When Li2CuHgSb2 (#156) (1 + 1 superlattice) is calculated with SevenNet-0 (machine-learned potential), the formation energy per atom is -0.30 eV atom⁻¹. When a sheet of InSe (two layers, turned 180°, Se over Se) is calculated with PBE+D3, the adhesion energy between the two layers is 0.179 J m⁻². When SnPbSi2Ge4 (#156) (2 + 2 superlattice) is calculated with GGA-PBEsol, the formation energy per atom is 0.18 eV atom⁻¹. We ran PET-MAD-S 1.6 (machine-learned potential) on Pb4C2SiGe (#6) (1 + 1 superlattice) and found that its formation energy per atom is 1.02 eV atom⁻¹.